Computed values

[HSE06 ΔSCF on r²SCAN+rVV10 geometries] bare monoclinic HfO2(001), Cl atom (bonded to 2 Hf of the surface) of reacted TiCl4 (split into Cl3Ti (on Hf and O) and Cl (on Hf)), coverage 0.95 per nm² (remark: its lab check passed, but had no case like this; the surface is metastable, as it has a lower form; other products may be lower): E_B(Cl 2p3/2) (adsorbate-free surface E_vac = 0, calibrated to one experimental line) = 203.73 eV
[PBEsol ΔSCF on r²SCAN+rVV10 geometries] Ru(0001) with one fcc-bound H atom per top-layer Ru atom, Cl atom (bonded to Ru of the surface) of reacted Cl2 (split into 2 × Cl (on Ru)), adsorbate coverage of 0.99 per nm² (remark: other products may be lower): E_B(Cl 2p3/2) (E_F = 0, calibrated to one experimental line) = 196.67 eV
[HSE06 ΔSCF on r²SCAN+rVV10 geometries] α-cristobalite SiO2(101) with 4.9 single silanols per nm², Cl atom (in Cl2HOZr; bonded to Zr; one of 2 alike) of the adsorbed product of the step O-ZrCl3* + H2O → O-ZrCl2(OH)* + HCl (earlier: ZrCl4 binds at O-H and loses Cl as HCl), coverage 0.61 per nm² (remark: its lab check passed, but had no case like this; the product may have lower forms): E_B(Cl 2p3/2) (adsorbate-free surface E_vac = 0, calibrated to one experimental line) = 204.21 eV
[RPBE ΔSCF on r²SCAN+rVV10 geometries] bare RuAl (110) substrate, Cl atom (in Cl4Mo; bonded to Mo, and to Ru of the surface; one of 2 alike) of reacted MoCl5 (split into Cl4Mo (on Al and Ru) and Cl (on Al and Ru)), adsorbate coverage of 1.00 per nm² (remark: its lab check passed, but had no case like this; other products may be lower): E_B(Cl 2p3/2) (E_F = 0, calibrated to one experimental line) = 198.56 eV
[RPBE ΔSCF on r²SCAN+rVV10 geometries] Ir(111) with a quarter monolayer of O adsorbed at fcc hollows in a (2×2) pattern, Cl atom (bonded to Si, and to Ir of the surface) of intact adsorbed SiCl4, adsorbate coverage of 0.98 per nm² (remark: its lab check passed, but had no case like this; at best metastable, as a reacted form is lower): E_B(Cl 2p3/2) (E_F = 0, calibrated to one experimental line) = 199.79 eV
[r²SCAN ΔSCF on r²SCAN+rVV10 geometries] bare, unpassivated amorphous InGaZnO₄, Cl atom (bonded to Ti, and to Zn of the surface) of intact adsorbed TiCl4, adsorbate coverage of 0.86 per nm² (remark: its lab check passed, but had no case like this; one small patch, and a learned potential made the glass): E_B(Cl 2p3/2) (adsorbate-free surface E_vac = 0, calibrated to one experimental line) = 204.71 eV
[PBEsol ΔSCF on r²SCAN+rVV10 geometries] Si(100)-(2×1) with every dimer capped by one OH and one H, the OH groups aligned on one side of the row, Cl atom (in Cl2Hf; bonded to Hf; one of 2 alike) of the adsorbed product of the step O-H* + O-HfCl3* → (O)2HfCl2* + HCl (earlier: HfCl4 binds at O-H and loses Cl as HCl), adsorbate coverage of 0.85 per nm² (remark: its lab check passed, but had no case like this; the product may have lower forms): E_B(Cl 2p3/2) (adsorbate-free surface E_vac = 0, calibrated to one experimental line) = 204.00 eV
[HSE06 ΔSCF on r²SCAN+rVV10 geometries] bare AlN(10-10), Cl atom (in ClMoO2; bonded to Mo) of the adsorbed product of the step MoO2Cl2 → MoO2Cl* + Cl*, coverage 1.08 per nm² (remark: its lab check passed, but had no case like this; the product may have lower forms): E_B(Cl 2p3/2) (adsorbate-free surface E_vac = 0, calibrated to one experimental line) = 203.69 eV